compound & symmetry & case & method & remark & result \\
\hline
3C-SiC & F-43m & Ru on C's site, neutral, 1e20 defects/cm³ & HSE06 (partly with r2SCAN force constants) + T-matrix and Boltzmann transport & the same calculation in r2SCAN missed its lab check; from a small supercell, whose images affect the defect strongly & mean phonon-defect scattering rate from the mass change alone (2 THz) 0.83 ns⁻¹; mean phonon-defect scattering rate from the mass change alone (3 THz) 6.2 ns⁻¹; mean phonon-defect scattering rate from the mass change alone (4 THz) 39 ns⁻¹; mean phonon-defect scattering rate from the mass change alone (6 THz) 350 ns⁻¹; mean phonon-defect scattering rate from the mass change alone (8 THz) 92 ns⁻¹; mean phonon-defect scattering rate from the mass change alone (12 THz) 68 ns⁻¹ \\
zinc-blende GaAs & F$\bar{4}$3m & F replacing As (F$_\text{As}$), off-centre F configuration, q = +2, n$_{def}$ = 1 × 10^20 cm^-3, phonon–electron scattering omitted & PBEsol (partly with r2SCAN force constants) + T-matrix and Boltzmann transport & the same calculation in r2SCAN missed its lab check on dopants that give free carriers & mean phonon-defect scattering rate from the mass change alone (0.5 THz) 0.0084 ns⁻¹; mean phonon-defect scattering rate from the mass change alone (1 THz) 0.15 ns⁻¹; mean phonon-defect scattering rate from the mass change alone (1.5 THz) 1.0 ns⁻¹; mean phonon-defect scattering rate from the mass change alone (2 THz) 5.2 ns⁻¹; mean phonon-defect scattering rate from the mass change alone (3 THz) 21 ns⁻¹; mean phonon-defect scattering rate from the mass change alone (4 THz) 5.9 ns⁻¹ \\
rhombohedral ZnInGaO$_{4}$ & R3m & Ca replacing Zn (Ca$_\text{Zn}$), modeled as ordered, uncharged defects at 1E20/cm³ & HSE06 (partly with r2SCAN force constants) + T-matrix and Boltzmann transport & the same calculation in r2SCAN missed its lab check; the real, disordered material conducts heat much less well & mean phonon-defect scattering rate from the mass change alone (0.5 THz) 0.00071 ns⁻¹; mean phonon-defect scattering rate from the mass change alone (1 THz) 0.012 ns⁻¹; mean phonon-defect scattering rate from the mass change alone (1.5 THz) 0.062 ns⁻¹; mean phonon-defect scattering rate from the mass change alone (2 THz) 0.22 ns⁻¹; mean phonon-defect scattering rate from the mass change alone (3 THz) 2.8 ns⁻¹; mean phonon-defect scattering rate from the mass change alone (4 THz) 10 ns⁻¹ \\
zinc-blende Ge$_{0.5}$Si$_{0.5}$ & F$\bar{4}$3m & Ru replacing Ge (Ru$_\text{Ge}$), modeled as ordered, uncharged defects at 1E20/cm³ & r2SCAN + T-matrix and Boltzmann transport & this method missed its lab check; the real, disordered material conducts heat much less well & mean phonon-defect scattering rate from the mass change alone (0.5 THz) 0.0015 ns⁻¹; mean phonon-defect scattering rate from the mass change alone (1 THz) 0.027 ns⁻¹; mean phonon-defect scattering rate from the mass change alone (1.5 THz) 0.18 ns⁻¹; mean phonon-defect scattering rate from the mass change alone (2 THz) 0.94 ns⁻¹; mean phonon-defect scattering rate from the mass change alone (3 THz) 14 ns⁻¹; mean phonon-defect scattering rate from the mass change alone (4 THz) 9.4 ns⁻¹ \\